Simulation summary

Within r²SCAN on HSE06 geometries, the Ga–Mg complex (Ga_Al–Mg_Al) in corundum (alumina) (charge 0, spin 1/2, about C1 symmetry, nucleus: O with 2 Al at 1.84 to 1.95 Å and 1 Mg at 2.02 Å, with the most spin) is found to have a ¹⁷O quadrupolar coupling constant CQ of -10.9 MHz and a N↑ − N↓ in the atom's Voronoi cell of 0.598 electrons. The Sr–Cu complex (Sr_Hf–Cuᵢ) in m-hafnium oxide (charge 0, spin 1/2, about C1 symmetry, nucleus: O with 1 Cu at 1.91 Å, 2 Hf at 2.04 to 2.14 Å and 1 Sr at 2.36 Å, 1.91 Å from the atom with the most spin) was studied in r²SCAN on HSE06 geometries, where its ¹⁷O quadrupolar coupling constant CQ equals -4.44 MHz and its N↑ − N↓ in the atom's Voronoi cell equals 0.103 electrons.